When TiTaAl2 (space group C2/m, monoclinic) (ε_[010] = +0.75%, uniaxial) is calculated with DFT-r2SCAN, the N(E) within ~0.4 eV of EF is 0.569 states/eV per atom.
We ran HSEsol on Sn2S3Se (space group P2/m) and found that its computed VBM–CBM gap is 1.50 eV.